Computed values

wurtzite GaN [P63mc], scandium–boron complex (Sc_{Ga}–B_{Ga}), charge +1, spin 1/2, about Cs symmetry, nucleus: Ga with 4 N at 1.94 to 1.95 Å, 3.49 Å from the atom with the most spin | r2SCAN on HSE06 geometries | C_Q(⁶⁹Ga): 1.87 MHz | spin density integrated over the atom's Voronoi cell: -0.002 electrons
beta-Ga2O3 [C2/m], calcium–aluminum complex (Ca_{Ga}–Al_{Ga}), charge 0, spin 1/2, on the Ga site with 6 O at a mean 2.00 Å and the Ga site with 6 O at a mean 2.00 Å, about C1 symmetry, nucleus: Ga with 4 O at 1.81 to 1.92 Å, 1.92 Å from the atom with the most spin | PBEsol on HSE06 geometries | C_Q(⁶⁹Ga): 31.0 MHz | spin density integrated over the atom's Voronoi cell: -0.003 electrons